Simulation summary

r2SCAN+rVV10 run on hydrogen-terminated germanium (100)-(2×1) with one hydrogen atom at each end of every dimer, band of the antisymmetric deformation of CH3 bonded to N (the lower in wavenumber of 2 such; 3 modes per cell) at the reacting site after the step Ge-H* + Hf(NEtMe)4 → Ge-Hf(NEtMe)3* + HNEtMe, cell area 1.3 nm² (remark: the product may have lower forms) finished: intensity-weighted average harmonic wavenumber = 1424 1/cm, harmonic frequency with H replaced by D = 1023 1/cm
rev-vdW-DF2 run on clean Si(001)-2×1, band of the scissor of SiH2 bonded to C and Si (one mode per cell) at the reacting site after the step SiH3CH3(g) → SiH2CH3* + H* (at the two atoms of one dimer (bare Si and bare Si)), 2.4 nm² cell (remark: the product may have lower forms) finished: harmonic frequency ω = 900 1/cm
DFT (PBEsol) run on a-SiO₂ surface at a coverage of 4.1 OH/nm², band of the skeletal bend at C bonded to two C and Si (mixed with the C-C stretch of CH bonded to two C; Si-C stretch of C bonded to two C and Si; one mode per cell) at the reacting site after the step O-H* + SiPh(OMe)3 → O-SiPh(OMe)2* + MeOH, cell area 1.5 nm² (remark: such values missed their lab check in r2SCAN+rVV10; one small patch, and a learned potential made the glass; the product may have lower forms) finished: harmonic frequency ω = 1122 1/cm
DFT (r2SCAN) run on zinc-blende InP in F-43m, P on In's site next to Si on In's site, charge +1, Cs symmetry, local vibrational mode: the 5th highest of 10 found about its light atoms (remark: the defect has a further local mode, which wasn't calculated; further local modes may be missing) finished: harmonic frequency ω = 372 1/cm
r2SCAN+rVV10 run on otherwise H-covered 3C-SiC(001)-2×1, band of the Si-H stretch of SiH bonded to two C and Si (one mode per cell) at the reacting site before the step C2H2(g) → C2H2* (at the two atoms of one dimer (bare Si and bare Si)), cell area 1.5 nm² finished: harmonic frequency ω = 2214 1/cm, anharmonic wavenumber estimated from a Morse potential = 2135 1/cm, harmonic frequency with H replaced by D = 1592 1/cm
DFT (PBEsol) run on hydroxylated monoclinic HfO₂(-111) slab carrying 2.3 bridging and 2.3 terminal OH groups per square nanometer, band of the antisymmetric C-H stretch of CH2 bonded to C and S (mixed with the antisymmetric C-H stretch of CH3 bonded to C; one mode per cell) at the reacting site after the step OH* + EtSH → SEt* + H2O, cell area 1.3 nm² (remark: such values missed their lab check in r2SCAN+rVV10; the product may have lower forms) finished: harmonic frequency ω = 3033 1/cm
DFT (PBEsol) run on Si0.5Ge0.5(100)-(2×1), with one H on each dimer atom, band of the Ge-H stretch of GeH bonded to Ge and two Si (one mode per cell) at the reacting site after the step Si-H* + HfCl4 → Si-HfCl3* + HCl, 1.2 nm² cell (remark: one random arrangement of the alloy; the product may have lower forms) finished: harmonic frequency ω = 2016 1/cm
r2SCAN+rVV10 run on AlN(10-10) surface with each top-layer Al capped by one NH₂ and each top-layer N by one H, band of the antisymmetric N-H stretch of weakly hydrogen-bonded NH2 bonded to Al and Mo (one mode per cell) at the reacting site after the step N-H* + MoO2Cl2 → N-MoO2Cl* + HCl, cell area 0.9 nm² (remark: the product may have lower forms) finished: harmonic frequency ω = 3462 1/cm, harmonic frequency with H replaced by D = 2544 1/cm
HSE06 at r2SCAN's lattice run on HfSiO4 in I41/amd, N on O's site next to interstitial H, charge 0, C1 symmetry, local vibrational mode: the highest of 3, mainly a stretch of N-H finished: harmonic frequency ω = 3400 1/cm
DFT (r2SCAN) run on alpha-Al₂O₃, Hf_Al-Hᵢ complex, charge 0, C3 symmetry, local vibrational mode: the 2nd highest of 2, 2-fold degenerate finished: harmonic frequency ω = 1241 1/cm, ω_harm (defect H → D) = 913 1/cm
r2SCAN+rVV10 run on (0001) surface of β-Si₃N₄ bearing 6.0 NH₂ and 6.0 NH per square nanometer, loss peak (mostly the N-H stretch of hydrogen-bonded NH2 bonded to two Si) in the infrared difference spectrum (after less before, reacting groups only, field normal to the surface, 20 cm-1 line width) of the step N-MoF5* + N2H4 → N-MoF4(NHNH2)* + HF (earlier: MoF6 binds at N-H and loses F as HF; one surface proton had also moved), cell area 1.5 nm² (remark: such values missed their lab check in r2SCAN+rVV10; the product may have lower forms) finished: harmonic frequency ω = 3002 1/cm
r2SCAN+rVV10 run on bare Ru(0001), gain peak (mostly the antisymmetric deformation of CH3 bonded to C) in the infrared difference spectrum (after less before, reacting groups only, field normal to the surface, 20 cm-1 line width) of the step EtSH → SEt* + H* (EtSH dissociates at a bond to H), 1.0 nm² cell (remark: such values missed their lab check in r2SCAN+rVV10; the product may have lower forms) finished: harmonic frequency ω = 1479 1/cm
HSE06 at r2SCAN's lattice run on monoclinic ZrO₂, Ga_Zr-N_O complex, charge +2, at a 3-fold site of O, C1 symmetry, local vibrational mode: the only one (remark: its lab check passed, but had no case like this) finished: harmonic frequency ω = 1047 1/cm
ωB97X-D3(BJ) run on gaseous SnCl2I⁻, singlet, anion of: dichloroiodotin finished: ω_1 (harmonic, 6 modes in ascending order) = 73 1/cm, ω_2 (harmonic, 6 modes in ascending order) = 83 1/cm, ω_3 (harmonic, 6 modes in ascending order) = 113 1/cm, ω_4 (harmonic, 6 modes in ascending order) = 176 1/cm, ω_5 (harmonic, 6 modes in ascending order) = 286 1/cm, ω_6 (harmonic, 6 modes in ascending order) = 305 1/cm
ωB97X-D3(BJ) run on gaseous GaFI2, name: fluorodiiodogallium finished: ω_1 (harmonic, 6 modes in ascending order) = 66 1/cm, ω_2 (harmonic, 6 modes in ascending order) = 131 1/cm, ω_3 (harmonic, 6 modes in ascending order) = 145 1/cm, ω_4 (harmonic, 6 modes in ascending order) = 220 1/cm, ω_5 (harmonic, 6 modes in ascending order) = 329 1/cm, ω_6 (harmonic, 6 modes in ascending order) = 696 1/cm
RPBE at r2SCAN's lattice run on GaN, B_Ga-Zn_Ga complex, charge -1, C1 symmetry, local vibrational mode: the highest of 8 finished: harmonic frequency ω = 800 1/cm